With DFT-HSE06, we obtain for the complex formed by a Sr-for-Zr substitution and a Cl-for-O substitution in monoclinic zirconia in P21/c (charge -2, spin 1/2, on the O site with 3 Zr at a mean 2.09 Å, about C1 symmetry, nucleus: Cl with 2 Zr at 2.45 to 2.49 Å, 2 O at 2.60 to 2.68 Å and 1 Sr at 2.74 Å, part of the defect, 2.49 Å from the atom with the most spin) (remark: the sign means little, as η is near 1) a ³⁵Cl NQCC of -13.3 MHz and a nuclear quadrupole coupling asymmetry η of 0.98.